Simulation summary

excess Ir atom dissolved in OSG (SiCOH) with 1 methyl : 3 Si, net charge -1, Fermi energy at midgap, cell average over ground-state sites; DD-PBE0 on r2SCAN geometries (remark: not checked against measurements; the glass is a bond-switching model); solution energy relative to a free iridium atom -0.53 eV
an extra B atom in amorphous Ru50Ti50, relaxed from the largest voids, mean over sites; r²SCAN (remark: not checked against measurements; a learned potential made the glass; an estimate, as the glass settled further at some sites); solution energy with bulk boron as the reference state -0.72 eV; saddle-point solution energy of the lowest-barrier hop vs. bulk B 0.07 eV
TaN (space group P-62m), Co(Ta), lowest-energy inequivalent site; RPBE on r2SCAN geometries (remark: not checked against measurements; may not be converged with the cell's size); solution energy of Co relative to bulk Co and bulk Ta 2.85 eV
TiB2 (space group P6/mmm), Au(i); r²SCAN (remark: not checked against measurements; may not be converged with the cell's size; it pushes an atom of B off its site); E_sol(Au) vs. bulk Au 11.50 eV
Mo2C (space group Pbcn), Sb(i); RPBE on r2SCAN geometries (remark: not checked against measurements); E_sol(Sb) vs. bulk Sb 7.38 eV
Ni2Al3 (space group P-3m1), Zn(Al), lowest-energy inequivalent site, rich limits bounded by the elemental phases or spontaneous vacancy formation, competing compounds not considered; r²SCAN (remark: not checked against measurements); Zn impurity formation energy in the Ni-rich limit, referenced to bulk Zn -0.22 eV; Zn impurity formation energy in the Al-rich limit, referenced to bulk Zn 0.84 eV
Ni2Si (space group Pnma), Zr(Si); optB86b-vdW on r2SCAN geometries (remark: not checked against measurements); solution energy of Zr relative to bulk Zr and bulk Si 1.06 eV
Ta2C (space group P-3m1), Cl bound to the Ta vacancy, Cl adjacent to 3 Ta and 3 C, including the cost of creating the Ta vacancy, relative to gas-phase Cl2 and pure tantalum; RPBE on rescaled r2SCAN geometries (remark: not checked against measurements); dissolution energy neglecting zero-point vibrations 4.23 eV; ZPE-corrected solution energy (ZPE from r2SCAN) 4.27 eV
Ti2AlC (space group P6_3/mmc), Zr(Ti); RPBE on r2SCAN geometries (remark: not checked against measurements); solution energy of Zr relative to bulk Zr and bulk Ti 0.36 eV
a-ZrSiO4, one Ar atom, lowest-energy site in one cell, centered 2.8 Å from the nearest atom of the pristine glass, shortest contact Ar–O 2.91 Å; r2SCAN on r2SCAN+rVV10 geometries (remark: not checked against measurements; a learned potential made the glass); incorporation energy relative to the isolated gas species (negative if bound) 0.14 eV
MoP (space group P-6m2), Sn on P's site; RPBE on r2SCAN geometries (remark: not checked against measurements); solution energy of Sn relative to bulk Sn and bulk P 3.04 eV
Ti2CN (space group I4_1/amd), In(N), atomically ordered alloy; RPBE on r2SCAN geometries (remark: not checked against measurements); In impurity formation energy, referenced to bulk In and N2 9.07 eV
an extra Co atom in amorphous MgAl2O4, charge +1, Fermi level at mid-gap, mean over cells' lowest sites; HSE06 on r2SCAN geometries (remark: not checked against measurements; a learned potential made the glass); solution energy relative to a free cobalt atom -2.47 eV
TaSi2 (space group P6_222), Be(Ta), chemical-potential range limited by precipitation of the pure elements or by vacancies forming spontaneously, without other compounds as competing phases; PBEsol on r2SCAN geometries (remark: not checked against measurements); Be impurity formation energy in the Ta-rich limit, referenced to bulk Be 3.44 eV; Be impurity formation energy in the Si-rich limit, referenced to bulk Be 1.69 eV
WN (space group Pm-3m), Fe(N), chemical-potential range limited by precipitation of the pure elements or by vacancies forming spontaneously, without other compounds as competing phases; PBEsol on r2SCAN geometries (remark: not checked against measurements); Fe impurity formation energy in the W-rich limit, referenced to bulk Fe 1.57 eV; Fe impurity formation energy in the N-rich limit, referenced to bulk Fe 2.66 eV
Mo3Si (space group Pm-3n), Cd(Mo), chemical-potential range limited by precipitation of the pure elements or by vacancies forming spontaneously, without other compounds as competing phases; RPBE on r2SCAN geometries (remark: not checked against measurements); Cd impurity formation energy in the Mo-rich limit, referenced to bulk Cd 3.37 eV; Cd impurity formation energy in the Si-rich limit, referenced to bulk Cd 2.97 eV
an extra Ir atom in amorphous GeS2, charge +1, Fermi level at mid-gap, mean over cells' lowest sites; DD-PBE0 on r2SCAN geometries (remark: not checked against measurements; a learned potential made the glass; the guest binds to a flaw of the glass in some cells; the glass settled further in some cells); solution energy relative to a free iridium atom -6.23 eV
MoN (space group Pnma), Cd(N), chemical-potential range limited by precipitation of the pure elements or by vacancies forming spontaneously, without other compounds as competing phases; RPBE on r2SCAN geometries (remark: not checked against measurements; the perfect host can distort, which makes this less sure); Cd impurity formation energy in the Mo-rich limit, referenced to bulk Cd 7.54 eV; Cd impurity formation energy in the N-rich limit, referenced to bulk Cd 7.98 eV
amorphous LaAlO3, one N2 molecule, at one cell's lowest site, centred 1.9 Å from the nearest atom of the undisturbed glass, closest contact N to O 2.63 Å; PBE0-D3(BJ) on r2SCAN+rVV10 geometries (remark: not checked against measurements; a learned potential made the glass; bonds of the glass change); incorporation energy relative to the isolated gas species (negative if bound) 0.61 eV
V2N (space group P-31m), Li(V), chemical-potential range limited by precipitation of the pure elements or by vacancies forming spontaneously, without other compounds as competing phases; optB86b-vdW on r2SCAN geometries (remark: not checked against measurements); Li impurity formation energy in the V-rich limit, referenced to bulk Li 1.26 eV; Li impurity formation energy in the N-rich limit, referenced to bulk Li -0.38 eV
amorphous TiSi2O6, one NO molecule, at one cell's lowest site, centred 2.58 Å from the nearest atom of the undisturbed glass, closest contact N to Ti 2.45 Å; r2SCAN on r2SCAN+rVV10 geometries (remark: not checked against measurements; a learned potential made the glass; the search can miss sites where the gas takes an electron or reacts); incorporation energy relative to the isolated gas species (negative if bound) -0.22 eV
TiAl3 (space group I4/mmm), Nb(Al), lowest-energy inequivalent site, rich limits bounded by the elemental phases or spontaneous vacancy formation, competing compounds not considered; PBEsol on r2SCAN geometries (remark: not checked against measurements); Nb impurity formation energy in the Ti-rich limit, referenced to bulk Nb 0.08 eV; Nb impurity formation energy in the Al-rich limit, referenced to bulk Nb 0.62 eV
a-GeS2, one Kr atom, lowest-energy site in one cell, centered 3.35 Å from the nearest atom of the pristine glass, shortest contact Kr–S 3.43 Å; r2SCAN+rVV10 (remark: not checked against measurements; a learned potential made the glass); incorporation energy relative to the isolated gas species (negative if bound) -0.20 eV; ZPE correction to the solution energy 0.01 eV
TaB2 (space group P6/mmm), Cr(i); PBEsol on r2SCAN geometries (remark: not checked against measurements; it pushes an atom of B off its site); E_sol(Cr) vs. bulk Cr 6.71 eV